Crystal, Symmetry, System, Method, Remark, Result, measured
CdO, Fm-3m, -, HSE06+D3(BJ), -, largest normal-mode wavenumber at the simulation cell's Brillouin-zone center 453.5 cm-1, -
InSnAs, F-43m, -, PET-OMat-S (machine-learned potential), -, lowest optical phonon frequency at Γ (imaginary shown as negative) 75.80 cm-1, -
2H-WS2, -, at 4.5 GPa, DD-RSH-CAM, -, calculated bandgap 1.23 eV, WS2 (P63/mmc) at ambient pressure: band gap = 1.35 eV (indirect)
Ta3VWCr, Imm2, -, DFT-PBEsol, -, average volume per atom 15.5 Å^3/atom, -
CsZnInBr2Cl4, C2, -, hybrid DFT (HSE06), -, calculated Eg^dir 4.656 eV, -
Pb2SnSTe2, P3m1, at 6 GPa, LAK, -, calculated bandgap 0.66 eV, -
Zr3N, P6322, -, DFT-PBEsol, -, average volume per atom 17.7 Å^3/atom, -
Cs2K2ZnP2, R-3m, +1.5% biaxial strain in the (11-20) plane, hybrid DFT (HSE06), -, calculated bandgap 1.55 eV, -
Mo2SSe2Te, R3m, -, rVV10, -, hole eff. mass (directional harmonic avg.) 0.981 m_e; Voigt–Reuss–Hill shear modulus 31.51 GPa; VRH Young's modulus 78.16 GPa; C11 159.8 GPa; C12 41.30 GPa, -
NiCuTe, F-43m, at 10 GPa, DFT (LDA), -, lowest optical phonon frequency at Γ (imaginary shown as negative) 156.3 cm-1, -
TaRe3, P4/nmm, -, DFT (r2SCAN), -, average volume per atom 15.5 Å^3/atom, -
MgRhZn, Amm2, +1% biaxial strain in the (100) plane, DFT-PBEsol, -, lowest optical phonon frequency at Γ (imaginary shown as negative) 81.28 cm-1, -
Ba2Al4Si3Sn, P-4m2, -, AM05, -, average volume per atom 22.7 Å^3/atom, -
CoNi2In2, P3m1, -, PET-OMat-S (machine-learned potential), -, formation enthalpy 0.08 eV atom⁻¹, -
YScIn2N4, C2/m, -, r²SCAN+D3(BJ)-ATM, -, average volume per atom 12.7 Å^3/atom, -
TiSiO4, Cmmm, on the lattice of SnSiO4, revPBE0, -, calculated Eg^dir 3.352 eV, -
SrCa3Cd2O6, C2, -, DFT (r2SCAN), doubtful, hole eff. mass (directional harmonic avg.) 1.651 m_e, -
Rb2NaAsF6, Fm-3m, -, DFT-PBEsol, -, calculated bandgap 4.53 eV, -
CoPtNi, Imm2, -, DFT (r2SCAN), -, bulk modulus B0 228 GPa, -
AuPd2Sn, P3m1, -, DFT-PBEsol, -, average DOS within approximately ±0.2 eV of the Fermi level 0.490 states/eV per atom; average vF 5.247 10⁵ m/s; Voigt–Reuss–Hill shear modulus 15.27 GPa; VRH Young's modulus 44.06 GPa; C11 129.9 GPa; C12 113.2 GPa, -
MgLaAgP2, P3m1, on the lattice of MgLaAuP2, DFT-PBEsol, without LO-TO splitting, ω_max(Γ) 320 cm-1, -
1T-HfSe2, P-3m1, +2% uniaxial strain along [0001], rev-vdW-DF2, -, strain energy per atom 0.389 meV per atom; axial stress under uniaxial loading (tensile positive) 0.622 GPa, -
Hf2SiO, P63/mmc, +1.5% biaxial strain in the (0001) plane, DFT-PBEsol, without LO-TO splitting, ω_max(Γ) 449 cm-1, -
Ba3SrGe2S8, Pm, -, DFT-PBEsol, doubtful, CBM effective mass 0.74 m_e, -
RbKNaAs, P63mc, -, r²SCAN0, -, calculated Eg^dir 1.508 eV, -
SnGe8Pb3, Pmm2, at 0.5 GPa, hybrid DFT (HSE06), -, calculated bandgap 0.00 eV, -
K2NaIrH6, Fm-3m, -1.6% biaxial strain in the (110) plane, DFT (r2SCAN), -, εs 7.4, -
PdNi2Al, P4/mmm, -, rSCAN, -, average DOS within approximately ±0.2 eV of the Fermi level 0.647 states/eV per atom; average vF 3.162 10⁵ m/s; spin polarisation near the Fermi level -66.03 %; max. atomic spin moment ms 0.411 μB, -
Zr3S2Se4, R3, +2% uniaxial strain along [0001], DD-RSH-CAM, -, calculated bandgap 1.33 eV, -
HfNI, P4/nmm, -, r²SCAN+rVV10, -, formation enthalpy -1.70 eV atom⁻¹, -
GaAl3BAs5, R3m, -, PET-OMat-S (machine-learned potential), -, average volume per atom 21.7 Å^3/atom, -
Zr2IrCo3, R-3m, -, DFT-PBEsol, -, average volume per atom 14.0 Å^3/atom, -